Computed values

The (001) face of ε-FeSi (P2_13) (6.6 Å thin film) was studied in PBE (remark: doubtful: it includes the strain energy of another functional's geometry), where its E_surf equals 2.39 J/m².
The (001) surface of Ruddlesden-Popper Ba2PbO4 (I4/mmm) (13.4 Å film) was studied in HSE06@PBE, where its E_vac − E_CBM equals 2.60 eV.
Within PBE, an O_i[0] center in BaSrHf2O6 (Cmmm) (supercell of 30 atoms) is found to have a M_tot per cell of 2 Bohr magnetons and a largest local spin magnetic moment μ_spin of 1.079 Bohr magnetons.
Within PET-OMat-S (machine-learned potential), the (010) surface of YbBiSb (Amm2) (6.9 Å film) is found to have an E_surf of 0.64 J/m².
Within r2SCAN, the (100) surface of CoAgSn2 (Pmn21) (7.8 Å film) is found to have a work function of 4.09 eV.
A Vac_Zn[0] center in wurtzite ZnS (supercell of 36 atoms) was studied in PBE+D4, where its M_tot per cell equals 0.000 Bohr magnetons and its largest local spin magnetic moment μ_spin equals 0.000 Bohr magnetons.
Within PBE, β-Ta2N is found to have an average volume per atom of 13.5 Å3/atom.
Within PBE+D3(BJ), Mg4I5Br3 (Cm) is found to have an average volume per atom of 31.1 Å3/atom.